DFT results

1. amorphous ZrO2, reaction Zr-O + CH3OH → Zr-OCH3 + H-O of one molecule with one Zr-O bond, at one 2.02 Å bond picked for a low transition state, with the attacked Zr bonded to 6 O, and the leaving O to 3 Zr at angles of 130° and 132° to the bond: transition-state theory on r2SCAN+rVV10 (remark: not checked against measurements; a learned potential made the glass; other bonds change too; may be several orders of magnitude too high; the search is unsure in glasses with a metal; the attacked bond doesn't fully break; no tunnelling or back reaction) log10 of the rate constant in s⁻¹ (once the molecule is beside the bond, 25 °C) 2.0, log10 of the rate per bond in s⁻¹ (in equilibrium with the gas at 1 bar, 25 °C) -14.2
2. organosilica glass (SiCOH) with Si:CH3 = 3:1 (model composition Si₃₀C₁₀O₅₅H₃₀), reaction Si-O + CH3OH → Si-OCH3 + H-O of one molecule with one Si-O bond, a single typical 1.62 Å bond between the attacked Si (bound to 4 O) and the leaving O (bound to 2 Si, bond angle 136°): transition-state theory on r2SCAN+rVV10 (remark: not checked against measurements; the glass is a bond-switching model; may be several orders of magnitude too high; the highest of 2 saddles; no tunnelling or back reaction) log10 of the rate constant in s⁻¹ (once the molecule is beside the bond, 25 °C) -12.0, log10 of the rate per bond in s⁻¹ (in equilibrium with the gas at 1 bar, 25 °C) -21.2
3. amorphous As2Se3, reaction As-Se + NH3 → As-NH2 + H-Se of one molecule with one As-Se bond, at one 2.42 Å bond picked as typical, with the attacked As bonded to 3 Se, and the leaving Se to 2 As at an angle of 100° to the bond: transition-state theory on r2SCAN+rVV10 (remark: not checked against measurements; a learned potential made the glass; may be several orders of magnitude too high; no tunnelling or back reaction) log10 of the rate constant in s⁻¹ (once the molecule is beside the bond, 25 °C) -4.9, log10 of the rate per bond in s⁻¹ (in equilibrium with the gas at 1 bar, 25 °C) -18.2
4. P out-diffusion at Si-terminated IrSi(011), b < a < c setting, P coverage 1.3 nm⁻², lowest-energy site ≤ 2.15 Å deep → lowest-energy surface site: r2SCAN+rVV10 + harmonic transition-state theory on rescaled rev-vdW-DF2 geometries and vibrations (remark: not checked against measurements; a host atom moved far off its site; metastable, as a structure with a displaced host atom lies over 1 eV lower; a lower route may have been missed; the saddle leads to a state with a displaced host atom) log10 of the rate constant in s⁻¹ (200 °C) 10.4, log10 of the rate constant in s⁻¹ (300 °C) 10.8, log10 of the rate constant in s⁻¹ (400 °C) 11.2